With r²SCAN with a full core hole, we obtain for an O atom (neighbours Ga at 1.85 Å (which has 4 O), In at 2.14 Å (5 O), In at 2.18 Å (5 O); 2.61 Å from the defect) at an O vacancy (charge 0; the missing O was bonded to 3 In and 1 Ga; nearest metals In at 1.5 Å, In at 2.4 Å, Ga at 2.5 Å, In at 2.6 Å and In at 2.8 Å) in indium gallium oxide (amorphous, 3 In per 1 Ga) (remark: such values missed their lab check; a learned potential made the glass; it may ionize in a larger cell; includes a lasting rearrangement of the glass) a shift of the onset of the O K-edge absorption (relative to the same atom without the defect) of 0.01 eV and a shift of the centroid of the O K-edge absorption (relative to the same atom without the defect) of 0.00 eV.
With LAK with a full core hole on r²SCAN geometries, we obtain for an O atom (neighbours Ga at 1.81 Å (which has 4 O), In at 2.12 Å (6 O), In at 2.15 Å (6 O); 1.58 Å from the defect) at an O vacancy (charge +2; the missing O was bonded to 3 In and 1 Ga; nearest metals In at 2.0 Å, Ga at 2.2 Å, In at 2.4 Å, In at 2.8 Å and Zn at 3.5 Å) in amorphous InGaZnO4 with a low mass density of 4.75 g cm⁻³ (remark: such values missed their lab check; a learned potential made the glass) a shift of the onset of the O K-edge absorption (relative to the same atom without the defect) of -0.45 eV and a shift of the centroid of the O K-edge absorption (relative to the same atom without the defect) of 0.02 eV.